* ⅔ H + ⅓ CN on the C face of 3C-SiC(111) at +0.8% strain: our DFT code (r2SCAN) electron affinity (E_vac − E_C) 6.58 eV
* C-face 3C-SiC(111) terminated with 2/3 ML CN and 1/3 ML CH₃ under +0.8% strain: our DFT code (r2SCAN) electron affinity (E_vac − E_C) 8.08 eV
* C-polar (111) surface of zinc-blende SiC with a mixed monolayer (⅓ CF₃, ⅔ H) under an applied strain of +0.8%: our DFT code (r2SCAN) electron affinity (E_vac − E_C) 4.70 eV
* C-face 3C-SiC(111) terminated with 1/3 CN, 1/3 H and 1/3 SiH₃ under +2.2% strain: our DFT code (r2SCAN) electron affinity (E_vac − E_C) 5.84 eV
* H on Si(111) at +1% strain: VASP (HSE06) electron affinity (E_vac − E_C) 3.83 eV